compound  space group  system  functional  remark  lattice thermal conductivity at 300 K (perpendicular to c) [W/(m K)]  lattice thermal conductivity at 300 K (along c) [W/(m K)]
4H-SiC  P63mc  Fe on C's site, 4H polytype, quasi-cubic (k) C site, charge +1, 1 unpaired electron, Fe relaxed off the site, like an interstitial beside a vacancy, no free-carrier scattering, 1e20 defects/cm³  HSE06 (partly with r²SCAN force constants) + T-matrix and Boltzmann transport  the same calculation in r2SCAN missed its lab check on dopants that give free carriers; the defect's scattering is probably a little low; leaves out scattering by the defect's spin or reorientation; may not be converged in the phonon mesh; from a small supercell, whose images affect the defect strongly  160  146